When Hf2GeSb3 (P-4m2, No. 115) is calculated with r2SCAN (remark: doubtful), the Drude plasma frequency for light polarized along c is 2.010 eV and the c-axis resistivity scaling figure of merit (ρ0λ) is 56.95 10⁻¹⁶ Ω m².
When WRh2Cu (I4/mmm) is calculated with PBEsol, the min. optical phonon freq. at Γ (imag. as negative) is 139.8 cm⁻¹.
We ran PBEsol on ordered In0.8Ga0.2As (Imm2, No. 44) and found that its formation energy from the elements is -0.21 eV/atom.
We ran PBEsol on rutile VO2 (P42/mnm) (remark: without LO-TO splitting) and found that its maximum zone-center phonon frequency (no LO-TO splitting) is 696 cm⁻¹. Experimentally, VO2 (low-temperature phase, P21/c) has a highest zone-centre phonon of 710 cm⁻¹ (infrared-active, E perpendicular to a_m, infrared spectroscopy).
When CaPbMo2O8 (I-4, No. 82) is calculated with PBEsol, the bulk elastic modulus is 77 GPa.
When ZrInSn2 (P4/mmm, No. 123) is calculated with HSE06, the min. optical phonon freq. at Γ (imag. as negative) is 51.67 cm⁻¹.
When zinc-blende beryllium telluride (-1% uniaxial strain along [001]) is calculated with vdW-DF3-opt2, the ΔE vs. the undeformed cell is 0.692 meV atom⁻¹ and the tension-positive uniaxial stress is -0.775 GPa.
When magnesium cyanamide (MgCN2) (R-3m, No. 166) (at 4 GPa) is calculated with PBEsol, the min. optical phonon freq. at Γ (imag. as negative) is 271.6 cm⁻¹.